Simulation summary

| compound | space group | case | theory | remark | result |
|---|---|---|---|---|---|
| Ta$_{8}$CuN$_{9}$ | R3m | short dopant–dopant distance | HISS | doubtful: it includes the strain energy of another functional's geometry | defect pairing energy (negative when pairing is favourable) -1.331 eV |
| RuPt$_{4}$Pd$_{3}$ | I4/mmm | - | r2SCAN+SOC | doubtful: it includes the strain energy of another functional's geometry | ΔE$_{f}$ 0.00 eV atom⁻¹ |
| TiNb4 | C2/m | (110) surface, 13.0 Å film | r2SCAN | - | work function Φ 4.00 eV |
| Ca$_{3}$Mg$_{2}$Al$_{7}$ | C2/m | - | PBEsol | - | density of states within about 0.4 eV of the Fermi energy 0.423 states/eV per atom; polycrystalline shear modulus in the Voigt-Reuss-Hill approximation 36.60 GPa; Young's modulus (Voigt–Reuss–Hill average) 89.85 GPa; Poisson's ratio (Hill) 0.228; longitudinal wave speed c$_{L}$ in a polycrystal 6.651 km/s; v$_{t}$ (polycrystal) 3.950 km/s |